First-principles data

ordered K0.5Li0.5NbO3 (R3) | GGA-PBE | unit-cell parameter a: 5.643 Å | lattice parameter c: 14.20 Å | mass density: 4.170 g cm⁻³ | average nearest-neighbour interatomic distance: 1.985 Å | average nearest-neighbor distance around Nb (CN = 3): 1.883 Å
ReMoW2S8, 2D slab | GGA-PBEsol | unit-cell parameter a: 6.244 Å | lattice constant b: 10.90 Å | vertical height h between the lowest and highest atoms: 3.285 Å
Ti (P6/mmm) | GGA-PBEsol | unit-cell parameter a: 4.513 Å | lattice parameter c: 2.796 Å | mass density: 4.833 g cm⁻³ | average nearest-neighbour interatomic distance: 2.669 Å | smallest interatomic separation: 2.606 Å [observed: a = 4.625, c = 2.813 Å (ω, hexagonal, 298 K); Ti (α, hexagonal, P63/mmc): density 4.5 g/cm³]
ZnGeN2 (R3m), silver at the zinc position (AgZn), 14.3% Ag doping | GGA-PBE | unit-cell parameter a: 3.227 Å | lattice parameter c: 16.20 Å | average of the 4 shortest interatomic distances from the doping site: 2.192 Å | per-atom volume change ΔV/V0: 1.773 %
Sc3In2AlN6 (C2/m) | GGA-PBEsol | unit-cell parameter a: 10.54 Å | lattice constant b: 3.174 Å | lattice parameter c: 8.890 Å | mass density: 5.871 g cm⁻³ | average nearest-neighbour interatomic distance: 2.180 Å | conventional-cell β: 115.2 °
MgSiO3 (Imm2) | GGA-PBE | unit-cell parameter a: 2.827 Å | lattice constant b: 10.65 Å | lattice parameter c: 5.886 Å
BaPbSSe (R3m) | GGA-PBE | unit-cell parameter a: 4.493 Å | lattice parameter c: 21.87 Å
β-GaAlO3 (C2/m), Pb substituting for Ga, 25% Pb | GGA-PBE | unit-cell parameter a: 12.39 Å | lattice constant b: 3.056 Å | lattice parameter c: 6.000 Å | average of the 4 shortest interatomic distances from the doping site: 2.147 Å | per-atom volume change ΔV/V0: 7.492 %
RuCuAl4 (R-3m) | DFT-LDA | unit-cell parameter a: 4.047 Å | lattice parameter c: 20.12 Å
ordered LiCl0.75Br0.25 (Cmmm), selenium at the bromine position (SeBr), on 1 of 4 sublattice sites | GGA-PBE | unit-cell parameter a: 7.478 Å | lattice constant b: 10.57 Å | lattice parameter c: 3.632 Å | average of the 6 shortest interatomic distances from the doping site: 2.660 Å | per-atom volume change ΔV/V0: -0.271 %
SnSiO4 (Cmmm), N substituting for O (3-fold site), 1 in 16 | GGA-PBE | unit-cell parameter a: 6.351 Å | lattice constant b: 6.535 Å | lattice parameter c: 2.985 Å | average distance from the impurity site to its closest neighbour: 1.798 Å | per-atom volume change ΔV/V0: 1.014 %
Cu2OSe (P-4m2), H substituting for O, under -1.6% of biaxial strain in the (001) plane (on the ordered crystal's own axes), 12.5% H | GGA-PBE | unit-cell parameter a: 3.200 Å | lattice parameter c: 5.951 Å | average of the 4 shortest interatomic distances from the doping site: 1.790 Å | per-atom volume change ΔV/V0: -0.277 %